Computed values

When Ba3Ag9In2 (Immm) is calculated with r2SCAN meta-GGA, the plasma frequency is 3.40 eV, the vF,rms is 4.88 ×10⁵ m/s, the ρ0 × λ is 22.7 ×10⁻¹⁶ Ω m², the minimum plasma frequency is 3.20 eV, the maximum Drude plasma frequency is 3.66 eV and the electrical resistivity times electron mean free path (ρ·λ) for transport along the best axis is 20.7 ×10⁻¹⁶ Ω m².
When MnGe2Se4 (R-3m) is calculated with HSE06 hybrid DFT, the calculated band gap is 0.00 eV.
When CaPd2P2 (I4/mmm) is calculated with HSE06 hybrid DFT, the calculated band gap is 0.00 eV. In experiments on it, the band gap is 0 eV (ThCr2Si2 type, a metal, no gap).
When Ti2V3Si4 (P21/c) is calculated with r2SCAN meta-GGA, the CIELAB lightness is 75, the a* coordinate in CIELAB color space is 1, the CIE 1976 b* coordinate is 4 and the C*ab is 4.
When CuMnVO4 (Cmcm) is calculated with r2SCAN+U, the c-axis hole effective mass is 1.4 m0, the b-axis hole effective mass is 2.3 m0 and the hole mass along the a-axis is 6.5 m0.
We ran r2SCAN meta-GGA on ZrRhPdZn (F-43m) and found that its plasma frequency is 5.19 eV, its vF,rms is 5.13 ×10⁵ m/s and its ρ0 × λ is 9.78 ×10⁻¹⁶ Ω m².
We ran r2SCAN+rVV10 shifted to the HSE06 gap on C8H8BF2LiN2O4 (P21/m) and found that its n (λ = 589 nm, E at 53° to c) is 1.46, its nb(589 nm) is 1.55 and its refractive index at 589 nm for light polarized at 28° to a is 1.68.
When Ba5SiBi2 (Pnma) is calculated with r2SCAN+SOC, the spin splitting ΔEVB is 0.00 meV, the valence-band spin-splitting coefficient α is 0.00 eV Å, the energy separation of the spin-split conduction bands is 0.00 meV and the conduction-band spin-splitting coefficient α is 0.00 eV Å.